Q: What does HSE06+rVV10 on r2SCAN+rVV10 geometries give for one Mo atom on a suspended 1H-MoS2 monolayer having a single upper-face S vacancy, with 2% biaxial tensile strain (remark: not checked against measurements; the top is a crossing of two electronic states)?
A: The Eb(top→bottom) through the sheet, referenced to the landing site is 2.82 eV and the energy barrier for penetration through the sheet from below, measured from the landing site is 0.99 eV.

Q: What does LDA on r2SCAN+rVV10 geometries give for a free-standing (-111) film of 6 cation layers cut from monoclinic (P21/c) ZrO2 (bare, doped with 2 N for O and 1 O vacancy per 44 Å² cell, dopants in the second cation layer) (remark: the same calculation in r2SCAN+rVV10 missed its lab check)?
A: The segregation energy relative to the middle of the film (negative if favorable) is -0.153 eV per N.

Q: What does r2SCAN-D4//ωB97X-D3(BJ) give for the gas-phase dissociative ionization e⁻ + IrOF2 → IrF2 + O⁺ + 2 e⁻ (remark: not checked against measurements; includes a large, rough spin-orbit shift)?
A: The minimum energy thermochemically required for the reaction at 0 K is 18.54 eV.

Task: estimate the rev-vdW-DF2 result for Zn(C2H5)* dissociation into Zn* and C2H5* on Rh(111).
Answer: r(Zn···C) of the scissile bond in the transition structure 2.10 angstrom, magnitude of the imaginary vibrational wavenumber at the saddle point, slab kept rigid 116 cm⁻¹, net Bader charge of the adsorbate at the transition state 0.28 e and zero-point energy correction to the forward activation energy -0.05 eV

Q: What does transition-state theory on optB88-vdW//r2SCAN+rVV10 give for the reaction [CH3O3S]* + Ru(tmm)(CO)3 → [CH3O3S]Ru(tmm)(CO)2* + CO (Ru(tmm)(CO)3 = tricarbonyl(trimethylenemethane)ruthenium) at a full inhibitor layer of methanesulfonic acid (bound by MeSO3H + OH* → CH3SO3* + H2O; 3.4 per nm²), less one molecule per cell, on a-SiO2 with a surface OH coverage of 4.1 per nm² (1.45 nm² periodic slab, gas held at 10 Pa) (remark: not checked against measurements; an unconfirmed saddle; one patch of a glass that a learned potential made; the slab has a lower form; with estimated vibrations)?
A: The log10(net TOF / s⁻¹) at 150 °C, without competing reactions is -13.3, the log10(net TOF / s⁻¹) at 250 °C, without competing reactions is -11.1 and the log10(net TOF / s⁻¹) at 350 °C, without competing reactions is -9.6.

Task: estimate the ωB97M-V//PBE0-D3(BJ) result for the gas-phase reaction Ru(EtCp)Et(CO)2 → Ru(EtCp)H(CO)2 + C2H4 (remark: not checked against measurements).
Answer: ΔH(298 K) of reaction 57.4 kJ mol⁻¹, G(products) − G(reactants) at 298 K and 1 bar 9 kJ mol⁻¹, G(products) − G(reactants) at 500 K and 1 bar -25 kJ mol⁻¹ and G(products) − G(reactants) at 700 K and 1 bar -59 kJ mol⁻¹

Task: estimate the PBEsol with a finer k-mesh on r2SCAN+rVV10 geometries result for a shorted MIM capacitor with a wurtzite Al0.67Sc0.33N(0001) dielectric and Pt(111) electrodes (8 cation planes thick, ordered alloy with zigzag chains of the rarer cation, at -2% biaxial strain, fcc Pt strained to fit the film, abrupt single-domain model) (remark: the same calculation in r2SCAN+rVV10 missed its lab check; includes any change in the interface's bonding).
Answer: ΔΦB for electrons (P away from electrode − P toward electrode) -0.39 eV

Task: estimate the r2SCAN ΔSCF on r2SCAN+rVV10 geometries result for a C atom (in C8H10O2Ru; bonded to 2 H, C and Ru; one of 2 alike) of reacted tricarbonyl(2,3-dimethylbutadiene)ruthenium (split into C8H10O2Ru (on Al and Ru) and CO (on Ru)) on bare, unpassivated (110) RuAl (θ = 1.00 nm⁻²) (remark: not checked against measurements; other products may be lower; a charge-transfer final state, so the main line may lie higher).
Answer: core-level C 1s binding-energy shift (relative to C bonded to 2 H, C and Ru in gaseous Ru(dmbd)(CO)3, after adding the adsorbate-free surface's work function) -1.74 eV and final-state (screening) part of the C 1s shift (relative to C bonded to 2 H, C and Ru in gaseous Ru(dmbd)(CO)3, after adding the adsorbate-free surface's work function) -2.08 eV

Q: What does PBEsol on HSE06 geometries give for an In vacancy neighboring In-site Mg in c-In2O3 (charge 0, spin 1, on the In site with 6 O at a mean 2.18 Å and the In site with 6 O at a mean 2.19 Å, about C1 symmetry) (remark: such values missed their lab check; not corrected for spin contamination)?
A: The electron spin dipole-dipole part of the fine-structure parameter D is 43135 MHz and the magnitude of the zero-field splitting parameter E (spin-spin contribution only) is 312 MHz.

Q: What does LAK on r2SCAN geometries give for a Ga atom (with a share of the trapped electrons; neighbours O at 1.84, 1.86 and 2.02 Å; nearest metal In at 2.64 Å; 1.48 Å from the defect) at an O vacancy (charge 0; the missing O was bonded to 1 In, 1 Ga and 2 Zn; nearest metals Ga at 1.5 Å, In at 1.9 Å, Zn at 2.4 Å, Zn at 2.5 Å and Zn at 3.6 Å) in a-InGaZnO4 at a low density of 5.24 g/cm³ (remark: such values missed their lab check; a learned potential made the glass)?
A: The ⁷¹Ga NMR quadrupolar coupling parameter C_Q is 24.8 MHz and the asymmetry parameter η of the electric field gradient tensor is 0.38.

Q: What does rev-vdW-DF2 give for H out-diffusion at the Cu(100) surface (1.7 H atoms/nm², from the lowest-energy site at a depth of 2.15–4.3 Å to the lowest-energy site within 2.15 Å below the surface)?
A: The Ea (overall, without ZPE) is 0.40 eV, the barrier zero-point correction ΔZPE is 0.04 eV and the rate prefactor ν at 300 °C is 7.2e+12 s⁻¹.

Q: What does TASK give for H_i near the SiO2/4H-SiC interface, polar (0001) and (000-1) faces (1.5 Å into the amorphous SiO2 from interface 2, the C face, (000-1), of 4H-SiC against SiO2, bonded to 2 O at charge +1, bonded to 1 O at charge -1) (remark: one site in one model; includes a wider rearrangement of the stack; the H stays a proton, with its electrons on the stack's own atoms; not converged with the cell's size; its depth differs with its charge; the same calculation in HSE06 missed its lab check)?
A: The trap energy ET − EV for the +1/-1 transition, with EV of 4H-SiC is 1.21 eV.

Q: What does detailed balance with unit sticking on r2SCAN+rVV10//rev-vdW-DF2 give for CuI adsorbed on Al-terminated θ-CuAl2(001) (remark: the same calculation in rev-vdW-DF2 missed its lab check on binding energies)?
A: The log10 of the desorption rate constant in s⁻¹ at 200 °C is -20.7, the log10 of the desorption rate constant in s⁻¹ at 300 °C is -14.3 and the log10 of the desorption rate constant in s⁻¹ at 400 °C is -9.9.

Task: estimate the HSE06 on r2SCAN geometries result for an O atom (bonded to 2 In and 1 Ga; 3.63 Å from the defect) at interstitial H (charge +1; as a hydroxyl; nearest metals Zn at 2.5 Å, Zn at 2.6 Å, In at 2.8 Å, Zn at 2.9 Å and Zn at 3.0 Å) in amorphous 2:1:2 indium-gallium-zinc oxide (remark: such values missed their lab check; a learned potential made the glass).
Answer: ¹⁷O quadrupole coupling C_Q (eQV_zz/h) 5.64 MHz

Task: estimate the TASK result for an a-La2O3/a-HfO2 stack (at interface 1) (remark: one small model of the interface; the same calculation in HSE06 missed its lab check).
Answer: VBM of a-La2O3 referenced to the VBM of a-HfO2 0.67 eV and ΔEC = EC(a-HfO2) − EC(a-La2O3) -0.21 eV

Task: estimate the r2SCAN+rVV10//rev-vdW-DF2 result for H transfer from adsorbed CNH2 to the Si/Ti-terminated C54-TiSi2(131) surface (unit cell with a < b < c) to give CNH* and H* (remark: not checked against measurements).
Answer: reaction energy with each species adsorbed separately 0.28 eV

Task: estimate the harmonic transition-state theory on rev-vdW-DF2 result for the reaction Si3H8* → SiH3SiH2* + SiH3* on Mo/Si-terminated tetragonal MoSi2(110) (remark: this method missed its lab check on barriers; it probably has a faster way to split).
Answer: log10 of the reactive sticking probability at 300 °C 0.0

Q: What does r2SCAN ΔSCF on HSE06 geometries give for an O atom (bonded to 2 Si at 1.62 Å with an angle of 148°; 2.5 Å from the defect's centre; 1.0 Å into the amorphous SiO2 from the interface) at interstitial H (charge +1; 0.7 Å into the Si from the interface) in a stack of SiO2/Si(111) interface (remark: atoms' shifts narrowly missed their lab check; one small model of the interface)?
A: The O 1s binding energy shift with respect to the same atom without the defect is 0.77 eV.

Q: What does r2SCAN-D4//ωB97X-D3(BJ) give for dissociative electron attachment to gas-phase ZrF(OH)2 yielding Zr(OH)2⁻ + F (remark: not checked against measurements)?
A: The minimum energy thermochemically required for the reaction at 0 K is 6.53 eV.

Q: What does ωB97M-V//ωB97X-D3(BJ) give for the gas-phase dissociation Ru(iPrCp) → Ru + iPrCp (remark: not checked against measurements; an atom's spin-orbit lowering may be too small)?
A: The BDE at 0 K is 3.30 eV.

Task: estimate the r2SCAN result for the 90-degree Shockley partial in InP (F-43m) (Burgers vector 1/6⟨112⟩, line along ⟨110⟩, glide plane (111), core structure: glide set, with the single-period reconstruction, dipole array with cores 20 Å apart) (remark: not checked against measurements).
Answer: d_min(In-P) at the In core 2.51 angstrom, maximum In–P bond length at the In core 2.67 angstrom and length of the In-In bond at the In dislocation core 2.83 angstrom

Q: What does BEEF-vdW on rescaled rev-vdW-DF2 geometries give for Ni in place of one Si atom in the top plane of the Co/Si-terminated CoSi(100) surface (remark: the same calculation in rev-vdW-DF2 missed its lab check on pure metals; magnetic, but relaxed without spin)?
A: The segregation energy ΔE_seg referenced to a like site 4.4 Å beneath the surface (negative values favour this site) is 0.01 eV.

Q: What does PBEsol with spin-orbit coupling give for an NbOI2-type monolayer of NbOCl2 (at +4% strain along the metal-oxygen chain axis with the other axis held, relaxed from a polar start) (remark: not checked against measurements)?
A: The VBM energy at S with the top-side vacuum level set to zero is -5.859 eV and the conduction band edge at Y with respect to the vacuum level above the slab is -4.752 eV.

Q: What does r2SCAN+rVV10 give for polar o-phase (Pca21) ZrO2(001) with RuAl(110) top and bottom contacts shorted together (MFM stack with abrupt interfaces, single-domain FE of 8 cation layers, CsCl-type RuAl strained to the FE lattice, P counted from nonpolar cubic fluorite) (remark: not checked against measurements)?
A: The mid-film out-of-plane polarization as a fraction of the bulk value is 107 %.